- Pt$_8$Sn (space group I4/mmm, tetragonal): LDA near-Fermi-level density of states (DOS, window half-width ≈ 0.2 eV) 1.028 states/eV per atom
- Sc$_4$AgNi$_2$Zn (space group R$\bar{3}$m, rhombohedral): LDA near-Fermi-level density of states (DOS, window half-width ≈ 0.2 eV) 0.766 states/eV per atom
- InGa$_3$N$_3$Sb (space group Cm, monoclinic), +2.4% isotropic strain within the (001) plane: AM05 (remark: doubtful) near-Fermi-level density of states (DOS, window half-width ≈ 0.2 eV) 0.146 states/eV per atom, E$_{strained}$ − E$_{unstrained}$ 5.268 meV per atom
- MnFe$_2$Si (space group Fm$\bar{3}$m, cubic), -1% isotropic strain within the (001) plane: LDA near-Fermi-level density of states (DOS, window half-width ≈ 0.2 eV) 0.960 states/eV per atom, mean magnitude of the group velocity on the Fermi surface 1.391 10⁵ m/s, spin polarization near the Fermi level 94.68 %, maximum local spin moment 2.295 μB, E$_{MAE}$ (easy axis > 0) 0.003 meV per atom, magnetocrystalline anisotropy energy density (positive for an easy axis) 0.052 MJ/m³
- ZrMo$_2$CrN$_4$ (space group P3m1, trigonal): GGA-PBEsol near-Fermi-level density of states (DOS, window half-width ≈ 0.2 eV) 0.462 states/eV per atom, spin polarization near the Fermi level 24.30 %, maximum local spin moment 1.251 μB
- Ag$_9$Au (space group P4/m, tetragonal): r2SCAN+D4 near-Fermi-level density of states (DOS, window half-width ≈ 0.2 eV) 0.256 states/eV per atom
- Be5Fe (space group F-43m), -3% uniaxial strain along [001]: r²SCAN near-Fermi-level density of states (DOS, window half-width ≈ 0.2 eV) 0.423 states/eV per atom, spin polarization near the Fermi level -71.64 %, maximum local spin moment 1.844 μB, E$_{strained}$ − E$_{unstrained}$ 5.044 meV per atom, uniaxial stress (tension positive) -8.366 GPa
- HfFeCu$_4$ (space group F$\bar{4}$3m, cubic): GGA-PBEsol near-Fermi-level density of states (DOS, window half-width ≈ 0.2 eV) 1.441 states/eV per atom, spin polarization near the Fermi level -66.12 %, maximum local spin moment 2.358 μB
- VRu$_7$ (space group P$\bar{6}$m2, hexagonal): HSE06 near-Fermi-level density of states (DOS, window half-width ≈ 0.2 eV) 0.687 states/eV per atom
- IrNiAg$_2$Al$_6$ (space group Amm2, orthorhombic): r²SCAN near-Fermi-level density of states (DOS, window half-width ≈ 0.2 eV) 0.225 states/eV per atom
- CsMg$_2$Pb$_2$As$_3$ (space group Pmmm, orthorhombic): revTPSS near-Fermi-level density of states (DOS, window half-width ≈ 0.2 eV) 0.135 states/eV per atom
- hexagonal close-packed Ru: HSEsol near-Fermi-level density of states (DOS, window half-width ≈ 0.2 eV) 0.600 states/eV per atom, mean magnitude of the group velocity on the Fermi surface 9.035 10⁵ m/s